Compound & Case & Theory & Remark & ¹¹⁵In NMR quadrupolar coupling parameter C_Q [MHz] \\
\hline
amorphous InGaZnO$_{4}$ generated with a cooling rate of 3 K/ps & In atom (bonded to 5 O and 1 H; to 6 O without the defect; 1.89 Å from the defect) at an O vacancy holding one H (charge +1; as H on metal; the missing O was bonded to 2 In, 1 Ga and 1 Zn; nearest metals In at 2.1 Å, Zn at 2.2 Å, Ga at 2.2 Å, In at 2.8 Å and Ga at 3.3 Å) & HSE06 on r²SCAN geometries & such values missed their lab check, which had only other elements; a learned potential made the glass; includes a lasting rearrangement of the glass & 122 \\